Computed values

Task: estimate the ωB97X-D3(BJ) result for the gas-phase protolysis ScCp2Cl + N2H4 → Sc(NH2NH)CpCl + CpH.
Answer: distance between the Sc and C atoms of the reacting bond in the first reactant 2.44 Å, first-reactant Mayer bond order for the Sc–C bond that undergoes reaction 1.82, Sc partial charge in the first reactant (Hirshfeld scheme) 0.44 e, H–N bond length (reacting bond, second reactant) 1.02 Å and BO_Mayer(H–N) of the reacting bond in reactant 2 0.99